Computed values

At the r2SCAN+rVV10 level, Ruddlesden-Popper Ba3Zr2S7 (I4/mmm) shows a magnetic moment of 0.00 μB/atom. Experiment gives ZrO2 (P21/c) a size of the birefringence of 0.07 (baddeleyite, greatest minus least index) and a refractive index of 2.2 (baddeleyite, at 589 nm). At the r2SCAN, of the electrons alone, at long wavelengths level, baddeleyite (zirconia) shows an optical anisotropy Δn of 0.104 and a refractive index n of 2.209.